Calculated properties

Formula  Space group  Case  Theory  Surface energy γ [J/m^2]
Bi2O(SeO4)2  P-1, no. 2  (021)-oriented surface  DFT-r2SCAN  0.3